{"formula": "MgCdHg2Se4", "sg": "Pm", "xc": "r2SCAN+D3(BJ)-ATM", "hole mass (harmonic mean over directions) [m_e]": 0.216}
{"formula": "MgNb2O6", "sg": "C2/m", "xc": "HSE06", "hole mass (harmonic mean over directions) [m_e]": 2.342, "shear modulus (Hill average) [GPa]": 46.70, "Young's modulus (Hill average) [GPa]": 123.5, "Poisson's ratio (Hill average)": 0.322, "longitudinal speed of sound in a polycrystal [km/s]": 6.240, "transverse speed of sound in a polycrystal [km/s]": 3.196}
{"formula": "beryllium zinc sulfide BeZnS2", "sg": "P-4m2, tetragonal", "xc": "optB88-vdW", "hole mass (harmonic mean over directions) [m_e]": 0.455, "shear modulus (Hill average) [GPa]": 45.51, "Young's modulus (Hill average) [GPa]": 115.3, "elastic constant C11 [GPa]": 150.8, "elastic constant C12 [GPa]": 31.34}
{"formula": "cobalt zinc telluride CoZn3Te4", "sg": "P-42m, tetragonal", "xc": "HISS", "hole mass (harmonic mean over directions) [m_e]": 0.338, "largest spin moment on one atom [μB]": 2.658}